{"compound": "bixbyite In2O3", "space_group": "Ia-3", "system": "N_O–Si_In center, S = 1/2 center of charge +1 and roughly C1 symmetry, on the In site coordinated by 6 O at 2.19 Å on average", "method": "r2SCAN on HSE06 geometries", "remark": "this charge is never the stable one", "net spin on all the In atoms [electrons]": -0.02, "net spin on all the N atoms [electrons]": 0.90, "net spin on all the O atoms [electrons]": 0.13, "net spin on all the Si atoms [electrons]": 0.00}